Calculated properties

| Compound | System | Method | Remark | Result |
|---|---|---|---|---|
| lanthanum- and gallium-doped Pca2_1 ZrO2 with the two dopants on 3.12% and 3.12% of the cation sites respectively and 1.56% of the O sites vacant for charge compensation | zero stress, one Zr30LaGaO63 SQS supercell, coherent switching, oxygen moving across the cation planes, Pbcm pathway | r2SCAN+rVV10 | this method missed its lab check; real films switch at far lower fields | forward intrinsic coercive field (maximum-slope estimate from the switching path) 13.6 MV/cm; Ec,int from the path's maximum slope, backward direction 13.3 MV/cm |
| the aqueous cleavage of the Si-N bond of Si(NHSiH3)2(NH2)-NHSiH3 (a cluster model of silicon nitride) by HF with H3O⁺ | 3 further explicit waters, etchant at 1 mol/L, its parts already together, associative path | PBE0-D3(BJ)/SMD//B3LYP-D4 | this method missed its lab check | ΔG(separated reactants → reactant complex) at 25 °C -29.5 kJ/mol; G_rel of the 1st TS (Si–F formation with 3-fold H transfer, 25 °C, separated reactants as reference) -0.9 kJ/mol; Gibbs free energy of the first intermediate (adduct) relative to the separated reactants at 25 °C -49.0 kJ/mol; Gibbs free energy change from the separated reactants to the second intermediate, an adduct, at 25 °C -70.2 kJ/mol; free energy at 25 °C of the third activated complex (cleavage of the Si-N bond) with the separated reactants taken as zero -37.6 kJ/mol; ΔGPC relative to isolated reactants (T = 25 °C) -96.3 kJ/mol |